compound & symmetry & theory & result & experiment \\
\hline
berlinite (AlPO4) & P3121 & r2SCAN & ρ 2.61 g/cc; E_compound − E_competing phases -81 meV atom⁻¹; E_coh per atom 5.92 eV/atom & density = 2.56 g/cm³ (berlinite) \\
Zn₂GeSe₄ & P4̄2m & r2SCAN+rVV10 & ρ 5.22 g/cc; E_compound − E_competing phases 20 meV atom⁻¹; E_coh per atom 3.19 eV/atom & - \\
tetragonal SrTiO₃ & - & r2SCAN & ρ 5.11 g/cc; E_compound − E_competing phases -47 meV atom⁻¹; E_coh per atom 6.45 eV/atom & SrTiO3 (Pm-3m): density = 5.13 g/cm³ (specific gravity) \\
AgAl2SbTe2 & I-4m2 & r2SCAN+rVV10 & ρ 4.98 g/cc; E_coh per atom 3.39 eV/atom & - \\